ωB97M-V/SMD//B3LYP-D4 gives the intermediate in the aqueous cleavage of the Si-O bond of Si(OSiH3)2(CH3)-OSiH3 (a cluster model of a low-k organosilicate) by HO2⁻ (keeping its O-O bond) (3 further explicit waters, etchant at 1 mol/L, associative path; at this point: adduct) a Si(central)–O(leaving) Wiberg index of 0.65, a charge of the central Si in Knizia's intrinsic atomic orbital scheme of 1.74 e and a net atomic charge of the leaving O from IAO population analysis of -1.00 e.
ωB97M-V/SMD//B3LYP-D4 gives the second intermediate in the aqueous cleavage of the Si-O bond of Si(OH)F2-OSiH3 (a cluster model of SiO2) by water (helped by HF) (3 further explicit waters, etchant at 1 mol/L, associative path; at this point: adduct) a Si(central)–O(leaving) Wiberg index of 0.62, a charge of the central Si in Knizia's intrinsic atomic orbital scheme of 1.95 e and a net atomic charge of the leaving O from IAO population analysis of -0.99 e.